We ran HSE06-D3//r2SCAN+rVV10 on Cl2 adsorbed on fluorinated bixbyite Y2O3(111), with 3.1 bridging F per nm² (coverage 0.52 per nm², intact) (remark: not checked against measurements; partly dissociated, with a bond stretched by over 18%; at best metastable, as a reacted form is lower in r2SCAN+rVV10) and found that its E_ad (negative values indicate attraction to the surface) is -0.71 eV. When the surface reaction CH₃C(O)CHC(CH₂)O(ads) + O(ads) → CH₂C(O)CHC(CH₂)O(ads) + OH(ads) on Rh(100) is calculated with harmonic transition-state theory on rev-vdW-DF2 (remark: this method missed its lab check on barriers; a lower path, on which other bonds change too, may exist), the log10(k_f/s⁻¹) at 200 °C, per site at unit coverages is 4.4, the log10(k_f/s⁻¹) at 300 °C, per site at unit coverages is 5.9, the log10(k_f/s⁻¹) at 400 °C, per site at unit coverages is 6.9 and the log10 of the reverse rate coefficient in s⁻¹ per surface site at 300 °C, for unit coverages of the reacting species is 2.3.